Simulation summary

Task: estimate the optB88-vdW//r2SCAN+rVV10 result for the reaction O-H* + HfCp(NMe2)3 → O-Hf(C5H5)(NMe2)2* + HNMe2 (HfCp(NMe2)3 = (cyclopentadienyl)tris(dimethylamido)hafnium) at a full inhibitor layer of butylphosphonic acid (bound by BuPO3H2 + OH* → PC4H10O3* + H2O; 3.4 per nm²) on a-SiO2 with a surface OH coverage of 4.1 per nm² (cell footprint 1.45 nm²) (remark: not checked against measurements; from a constrained structure, not a true saddle; one patch of a glass that a learned potential made; the slab has a lower form; the true top may be higher).
Answer: transition-state energy (relative to the separated reactants) 1.30 eV, activation barrier (from the adsorbed state) 2.44 eV and shift of the transition-state energy by the inhibitor (inhibited less uninhibited surface, each at its best site) 3.21 eV